Simulation summary

- Mg2Sn2P3As (C2), gold on the magnesium site, 1-in-12 replacement: DFT-r2SCAN ΔE_sub 2.21 eV
- ScInAl (P-6m2), (11-20) surface, 13.9 Å film: DFT (LDA) E_vac − EF 4.42 eV
- Nb2TiVO8 (Imm2): DFT-PBEsol calculated E_gap 0.00 eV
- Ti2Ru4PtAl3 (R3m), neutral platinum-on-ruthenium antisite (site 2 of 4), 30-atom supercell: DFT-r2SCAN average outward breathing displacement of the defect's nearest neighbours 0.052 Å, largest displacement magnitude among host-lattice atoms 0.089 Å
- MgNi6AsP3 (Amm2): DFT-r2SCAN mean atomic volume 12.1 A^3/atom
- Mg5Pt20Zn13Sn2 (P1), well-separated dopants: BEEF-vdW (remark: doubtful: it includes the strain energy of another functional's geometry) E_int of the pair (< 0 for attraction) 0.151 eV
- TiMoTe4 (P-3m1), iodine on the tellurium site (site 1 of 4), 1-in-24 replacement: rev-vdW-DF2 N(E) within ~0.4 eV of EF 0.434 states/eV per atom
- RuCoNi2Al4 (P4/mmm), neutral Al vacancy, 32-atom cell: DFT-r2SCAN average outward breathing displacement of the defect's nearest neighbours -0.019 Å, largest displacement magnitude among host-lattice atoms 0.049 Å